[GGA-PBEsol] Ga₂InN₂As (P3m1), -3% (112̄0) biaxial strain, out-of-plane dimension fixed: mean distance to the nearest neighbour = 2.050 Å, shortest distance from In to its first shell of neighbours = 2.126 Å, longest distance from In to its first shell of neighbours = 2.141 Å
[PBEsol0] nickel orthogermanate (Fd3̄m), biaxially strained by +0.75% in the (001) plane: net moment = 0.6 μB/atom